DFT results

At the DFT (LDA) level, Mg6BiSbN (F-43m) shows a density of states within about 0.4 eV of the Fermi level of 0.383 states/eV per atom.
At the r²SCAN+D3(BJ)-ATM+SOC level, the $\mathrm{B_{Te}}$ defect in rock salt GaTe (No. 225) (1 in every 16 substituted) shows a density of states within about 0.4 eV of the Fermi level of 0.350 states/eV per atom.
According to DFT-r2SCAN, the $\mathrm{Al_{Co}}$ defect in tetragonal intermetallic MnCoPdNi (No. 131) (1 in every 8 substituted) has a substitution energy of -1.67 eV.
At the DFT-PBEsol level, the (110) facet of tetragonal NbW$_2$Si$_6$ (niobium tungsten silicide) (No. 139) (4.5 Å thick film) shows a surface energy of 2.39 J/m2.
At the DFT-r2SCAN level, monoclinic Ag2 Ge1 Hg1 S2 Te2 (No. 5) (remark: doubtful) shows a hole mass (harmonic mean over directions) of 0.195 m_e.
At the DFT-r2SCAN level, a tetragonal intermetallic Pd$_5$Ag$_4$(100) slab (No. 139) (16.8 Å thick film) shows a work function of 4.46 eV.
At the DFT-PBEsol level, a tetragonal P1 Si1 Ta1(100) slab (No. 129) (8.5 Å thick film) shows a work function of 4.75 eV.
According to DFT-r2SCAN, an orthorhombic intermetallic Pt$_5$AgZn$_6$(010) slab (No. 65) (12.0 Å thick film) has a work function of 4.81 eV.